non-crystalline InGaZnO₄, In atom (bonded to 5 O; 2.71 Å from the defect) at interstitial H (charge -1; as H on metal; nearest metals Ga at 1.6 Å, In at 2.1 Å, In at 2.7 Å, Zn at 3.3 Å and In at 3.4 Å) by LAK on r2SCAN geometries (remark: such values missed their lab check, which had only other elements; a learned potential made the glass; usually not the lowest form at this charge) → C_Q (e²qQ/h) of ¹¹⁵In 398 MHz